Calculated properties

When the reaction Ru(EtCp)(dmpd)* → Ru(CH3C(CH)CHC(CH2)CH3)(EtCp)* + H* on Ru(0001) precovered with 1.3 dmpd per nm² (1.59 nm² cell, dmpd: 2,4-dimethylpentadienyl) is calculated with RPBE//rev-vdW-DF2 (remark: it binds differently on the clean surface), the transition-state destabilisation relative to the clean surface, both energies referenced to the gas (positive = less stable) is 1.01 eV.

We ran LAK on r²SCAN geometries on an O atom (bonded to 1 In and 3 Zn; 3.63 Å from the defect) at an O vacancy holding one H (charge +1; as H on metal; the missing O was bonded to 3 In; nearest metals In at 2.1 Å, In at 2.3 Å, In at 2.6 Å, In at 2.9 Å and In at 3.3 Å) in amorphous phase of In-Ga-Zn-O with 5:1:6 cation stoichiometry (remark: such values missed their lab check; a learned potential made the glass) and found that its ¹⁷O C_Q is 1.41 MHz.

When the reaction Zr-O + H2O → Zr-OH + H-O of one molecule with one Zr-O bond in amorphous Zr2Al2O7 (at one 2.18 Å bond picked for a low transition state, with the attacked Zr bonded to 6 O, and the leaving O to 3 Zr at angles of 104° and 133° to the bond) is calculated with r²SCAN+rVV10 (remark: this method missed its lab check on reaction energies; a learned potential made the glass; other bonds change too; the search is unsure in glasses with a metal; the attacked bond doesn't fully break), the reaction free energy (25 °C, 1 bar of each gas) is 0.07 eV, the reaction free energy (400 °C, 1 bar of each gas) is 0.71 eV and the reaction free energy (900 °C, 1 bar of each gas) is 1.52 eV.

We ran PBE0-D3(BJ) on the gas-phase reaction AlMe2Cl(CO) → AlMe2Cl + CO (remark: this method missed its lab check) and found that its BDE at 298 K is 37.5 kJ mol⁻¹ and its entropy of reaction at 298 K and 1 bar is 138 J/(mol K).

We ran DFT-r2SCAN on an O atom (of a hydroxyl; neighbours Ga at 1.88 Å (which has 4 O), In at 2.14 Å (6 O); H at 0.973 Å; 0.97 Å from the defect) at interstitial H (charge +1; as a hydroxyl; nearest metals Ga at 2.4 Å, Ga at 2.6 Å, In at 2.7 Å, Ga at 2.9 Å and Ga at 3.6 Å) in amorphous ternary oxide containing indium and gallium in a mole ratio of 1 to 5 (remark: not checked against measurements; a learned potential made the glass; without the cell's charged background, about 0.2 eV higher per unit of positive charge; with the core hole its sign may differ) and found that its O 1s XPS binding energy shift (initial-state approximation) referenced to the mean of all O sites in the defect-free film is 0.96 eV and its O 1s binding energy shift in the initial-state approximation, relative to the same atom without the defect is 1.01 eV.

We ran DFT-r2SCAN on an O atom (bonded to 1 In and 2 Zn; 3.64 Å from the defect) at an O vacancy (charge +2; the missing O was bonded to 2 In and 2 Zn; nearest metals In at 2.2 Å, Zn at 2.5 Å, Zn at 2.5 Å, In at 2.7 Å and In at 3.2 Å) in amorphous ternary oxide containing indium and zinc in a mole ratio of 1 to 3 (remark: not checked against measurements; a learned potential made the glass; without the cell's charged background, about 0.2 eV higher per unit of positive charge; with the core hole its sign may differ) and found that its O 1s XPS binding energy shift (initial-state approximation) referenced to the mean of all O sites in the defect-free film is 0.00 eV and its O 1s binding energy shift in the initial-state approximation, relative to the same atom without the defect is 0.14 eV.

We ran DFT-HSE06 on a Sb atom occupying a Ga lattice site (Sb(Ga)) in zinc-blende GaP and found that its nearest-neighbour Sb–P distance, charge state +2 is 2.48 Å, its Sb dopant offset from the lattice site at q = +2 is 0.03 Å, its nearest-neighbour Sb–P distance, charge state +1 is 2.52 Å, its Sb dopant offset from the lattice site at q = +1 is 0.12 Å, its nearest-neighbour Sb–P distance, charge state 0 is 2.54 Å and its Sb dopant offset from the lattice site at q = 0 is 0.60 Å.

We ran PBEsol ΔSCF on r²SCAN+rVV10 geometries on a surface Mo atom (bonded to 10 Mo, and to C and O of the adsorbate; 0.1 Å above the adsorbate-free surface's top heavy atom) beside intact adsorbed tBuCOOH on clean Mo(110) (coverage 0.89 per nm²) (remark: its lab check passed, but had no case like this) and found that its Mo 3d5/2 binding energy (referenced to the Fermi level, calibrated to one measured line) is 227.77 eV and its Mo 3d5/2 binding energy shift relative to the substrate peak is -0.12 eV.